LAK on r²SCAN geometries gives a Ga atom (bonded to 4 O; 3.52 Å from the defect) at interstitial H (charge -1; as H on metal; nearest metals Zn at 1.7 Å, In at 2.0 Å, Ga at 2.4 Å, Zn at 3.0 Å and Ga at 3.1 Å) in a-InGaZnO4 (cooling rate 3 K/ps) (remark: such values missed their lab check; a learned potential made the glass; usually not the lowest form at this charge) a ⁷¹Ga C_Q of 15.8 MHz.
r2SCAN meta-GGA gives a Ga atom (bonded to 5 O; 3.71 Å from the defect) at interstitial H (charge -1; as H on metal; nearest metals Ga at 1.5 Å, Ga at 2.9 Å, Ga at 2.9 Å, Ga at 3.0 Å and Ga at 3.3 Å) in Ga2O3 (amorphous) (remark: such values missed their lab check; a learned potential made the glass; usually not the lowest form at this charge; the sign means little, as η is near 1) a ⁷¹Ga C_Q of -23.2 MHz and an EFG asymmetry parameter η of 0.92.